Formula	Symmetry	Case	Theory	Remark	Result
CuGeAs₂	I4̄2d	(0 0 1)-oriented surface	RPBE	on (001), nearest to As and Ge, at a higher saddle than the lowest, with the bond at 1.38 Å	DFT-RPBE transition state energy for dissociative chemisorption of O₂ 0.239 eV
W₂NCl₉	P2₁/c	interstitial S atom	the study of a defect (r2SCAN+rVV10, against HSE06's band edges)	-	defect formation energy at mid-gap under the most favorable growth conditions 1.26 eV; midgap interstitial formation energy E_form relative to the elemental phase 0.98 eV
K2CuP4O12	Cc	-	DFT (r2SCAN)	the magnetic order is undecided	site magnetic moment (max.) 0.75 Bohr magnetons; μ_0M_s 0.04 T; energy by which FM order is favored over the best competing order 0.0 meV per magnetic atom
Mg₇Mn(O₂)₈	R3̄	-	DFT (r2SCAN)	-	mass per unit volume 3.47 g/cm3; E_hull (compound itself excluded from the hull) 250 meV atom⁻¹; crystal binding energy relative to isolated atoms 4.30 eV/atom
L12 ScGa₃	Pm3̄m	-	DFT (r2SCAN)	-	equilibrium crystal shape (ECS) elongation 1; equilibrium morphology flatness 1; Wulff area ratio A_{hkl}/A_total for the dominant form 81 %; surface energy weighted by Wulff facet area fractions 0.876 J m-2; formation energy of a 5 nm nanoparticle -0.391 eV/atom; sphericity of the Wulff shape 0.90
BeZnSi₂P₄	I4̄	-	hybrid DFT (HSE06)	-	computed E_g^dir 1.97 eV; mass per unit volume 2.97 g/cm3; E_hull (compound itself excluded from the hull) 14 meV atom⁻¹
lithium magnesium orthosilicate	Pc	-	DFT (r2SCAN)	-	bulk modulus K 91 GPa
Zr₄Ta₂C₅	P3̄m1	-	DFT (r2SCAN)	-	volume per atom 13.4 A^3/atom
Ti5Ni2Zn4	Pbam	-	DFT (r2SCAN)	-	bulk modulus K 132 GPa
HoGaGe	P6₃/mmc	-	DFT (r2SCAN)	-	mass per unit volume 8.48 g/cm3; E_hull (compound itself excluded from the hull) 63 meV atom⁻¹; electronic DOS g(E_F) 0.26 per eV per atom
ZrTa2B4	Immm	-	DFT (r2SCAN)	-	mass per unit volume 10.91 g/cm3; E_hull (compound itself excluded from the hull) 28 meV atom⁻¹; crystal binding energy relative to isolated atoms 7.56 eV/atom; electronic DOS g(E_F) 0.14 per eV per atom
AlIrO4	Cmmm	-	DFT (r2SCAN)	-	shear modulus 130 GPa; E 333 GPa
Ta₂FeAl₃	P6₃/mmc	-	DFT (r2SCAN)	-	Fermi velocity (RMS average) 3.32 10⁵ m/s; intraband plasma frequency for a-axis polarisation 2.57 eV; plasma frequency along the b axis 2.57 eV; intraband plasma frequency for c-axis polarisation 2.66 eV
Hf₂Ti₃C₄	C2/m	(0 0 1)-oriented surface	DFT (r2SCAN)	-	WF 3.31 eV
HgZn₄Se₄S	Imm2	(0 1 0)-oriented surface	DFT (r2SCAN)	-	surface energy γ 0.38 J m-2
UMoSi	Pnma	(1 1 2)-oriented surface	RPBE	-	hydrogen adsorption energy calculated with the RPBE functional -0.82 eV
Na₂BaTa₂O₇	I4/mmm	(0 0 1)-oriented surface	DFT (r2SCAN)	-	ionisation energy 5.42 eV
Ti₇Rh	Im3̄m	-	DFT (r2SCAN)	-	site magnetic moment (max.) 1.13 Bohr magnetons; μ_0M_s 0.00 T; spin polarization ratio at the Fermi energy (absolute value) 0.00 %; energy by which FM order is favored over the best competing order -67 meV per magnetic atom
MgPd₈Zn₂	C2/m	-	DFT (r2SCAN)	-	bulk modulus K 157 GPa
MgPdIn₃	P2₁/c	(0 1 1)-oriented surface	r2SCAN+rVV10	-	surface energy γ 0.82 J m-2
LaMnGe₂	P2₁/m	elements: metals	DFT (r2SCAN)	-	minimum anti-site pair energy 1.08 eV
NiBe₃	I4/mmm	-	DFT (r2SCAN)	-	formation energy from the elements -0.29 eV/atom
Ba₂Nb₁₅O₃₂	R3̄	-	DFT (r2SCAN)	-	computed E_g 0.00 eV
Zr₃TiO	Pm3̄m	-	r2SCAN+rVV10	-	equilibrium crystal shape (ECS) elongation 1; equilibrium morphology flatness 1; Wulff area ratio A_{hkl}/A_total for the dominant form 38 %; surface energy weighted by Wulff facet area fractions 2.004 J m-2; formation energy of a 5 nm nanoparticle -0.903 eV/atom; sphericity of the Wulff shape 0.95